transition-state theory on rev-vdW-DF2//r2SCAN+rVV10 run on OH-terminated amorphous SiO2 (4.1 OH nm⁻²), reaction [C2H3O2]* + MoF6 → F* + [C2H3O2]MoF5 at a full inhibitor layer of acetic acid (bound by AcOH + OH* → C2H3O2* + H2O; 3.4 per nm²), less one molecule per cell,, 1.45 nm² cell, gas at 10 Pa (remark: not checked against measurements; from a constrained structure, not a true saddle; one patch of a glass that a learned potential made; the slab has a lower form; with estimated vibrations) finished: Arrhenius activation energy of the reaction from the adsorbed state at 400 °C = 0.83 eV, log10 of the rate constant from the adsorbed state in s⁻¹ at 400 °C = 7.0, log10(k_rev/s⁻¹) at 400 °C = 1.2, lg of the reactive collision probability at the surface at 400 °C = -9.7
transition-state theory on rev-vdW-DF2//r2SCAN+rVV10 run on OH-terminated amorphous Al2O3 (7.2 OH nm⁻²), reaction [CH3S]* + MoO2Cl2 → Cl* + [CH3S]MoO2Cl at a full inhibitor layer of methanethiol (bound by MeSH + OH* → CH3S* + H2O; 4.5 per nm²), 1.11 nm² cell, gas at 10 Pa (remark: not checked against measurements; an unconfirmed saddle; one patch of a glass that a learned potential made; the slab has a lower form; with estimated vibrations) finished: Arrhenius activation energy of the reaction from the adsorbed state at 400 °C = 0.78 eV, log10 of the rate constant from the adsorbed state in s⁻¹ at 400 °C = 7.4, log10(k_rev/s⁻¹) at 400 °C = 7.8, lg of the reactive collision probability at the surface at 400 °C = -3.6
transition-state theory on rev-vdW-DF2//r2SCAN+rVV10 run on bare Ru(0001), reaction C4H7O* + H2O → butanal + OH* at a full inhibitor layer of butanal (bound by butanal → C4H7O* + ½ H2; 3.8 per nm²), 1.57 nm² cell, gas at 10 Pa (remark: r2SCAN+rVV10 missed its lab check on layers' densities and losses; includes a rearrangement of the surface) finished: Arrhenius activation energy of the reaction from the adsorbed state at 250 °C = 0.41 eV, log10 of the rate constant from the adsorbed state in s⁻¹ at 250 °C = 8.7
transition-state theory on HSE06-D3(BJ)//r2SCAN+rVV10 run on a-Si3N4 with an areal density of 4.3 per nm² for NH2 and 4.3 per nm² for NH, reaction [C3H4F3S]* + MoCl5 → Cl* + [C3H4F3S]MoCl4 at a full inhibitor layer of CF3C2H4SH (bound by CF3C2H4SH + NH2* → C3H4SF3* + NH3; 3.4 per nm²), 1.16 nm² cell, gas at 10 Pa (remark: not checked against measurements; an unconfirmed saddle; its edge-sharing tetrahedra may be unusually reactive; one patch of a glass that a learned potential made; the slab has a lower form; with estimated vibrations) finished: Arrhenius activation energy of the reaction from the adsorbed state at 400 °C = 1.31 eV, log10 of the rate constant from the adsorbed state in s⁻¹ at 400 °C = 0.9, log10(k_rev/s⁻¹) at 400 °C = -1.0, lg of the reactive collision probability at the surface at 400 °C = -12.3